Computed values

## LaAlSeS [Pm]
DFT-PBEsol results
remark: doubtful: the cell and its end members may not have kept one structure
mixing energy relative to LaAlSe2 and LaAlS2 in the P21/m structure: 16.73 meV atom⁻¹

## Ti3Mo2Cu [P4/mmm]
DFT-PBEsol results
density of electronic states g(E) within roughly 0.2 eV on either side of the Fermi level: 1.111 states/eV per atom

## InGa5PSb5 [Pmm2]
DFT-PBEsol results
remark: without LO-TO splitting
highest optical phonon frequency at Γ: 300 cm-1

## Ag2HgGeS2Te2 [C2]
optB86b-vdW results
remark: doubtful: it includes the strain energy of another functional's geometry
enthalpy of formation: -0.14 eV per atom

## Mg2Rh3In [Cmmm], -1.5% uniaxial strain along [100]
DFT-r2SCAN results
calculated band-gap energy: 0.00 eV

## Ni3SnN [Pm-3m], ε_biax = +3% in the (111) plane
DFT-r2SCAN results
cell volume per atom: 11.8 Å³/atom

## Cs2K3NaH4F2 [C2]
DD-PBE0 results
calculated minimum direct energy gap: 6.163 eV

## ZrSn2Se4Te2 [P3m1]
DFT (LDA) results
density of electronic states g(E) within roughly 0.2 eV on either side of the Fermi level: 0.197 states/eV per atom

## ordered AlAs0.2Sb0.8 [Cm]
DFT-r2SCAN results
enthalpy of formation: -0.33 eV per atom

## RbAsS2 [Cc], ε_biax = +1% in the (010) plane
DFT-r2SCAN results
lowest zone-center optical phonon frequency (negative if imaginary): 31.02 cm-1
average ε∞: 3.910
long-wavelength index of refraction (isotropic average): 1.977

## Ir5Cu [P4/mmm]
DFT-PBEsol results
density of electronic states g(E) within roughly 0.2 eV on either side of the Fermi level: 0.925 states/eV per atom
shear modulus (VRH average): 184.3 GPa
E_Hill: 465.7 GPa
elastic stiffness constant C11: 630.7 GPa
elastic stiffness constant C12: 174.8 GPa
elastic stiffness constant C13: 231.5 GPa

## Fe4Ga3 [I4/mmm], at the lattice parameters of Fe4Al3
DFT-r2SCAN results
remark: without LO-TO splitting
highest optical phonon frequency at Γ: 275 cm-1